{"compound": "PbNpBr6", "space_group": "R-3", "method": "r²SCAN+rVV10", "Np magnetic moment [Bohr magnetons]": 2.98, "Br magnetic moment [Bohr magnetons]": -0.03}
{"compound": "NpLiCl₅", "space_group": "C2/c, #15", "method": "r²SCAN+U", "hull distance [meV/atom]": 20, "density [g/cm^3]": 3.25}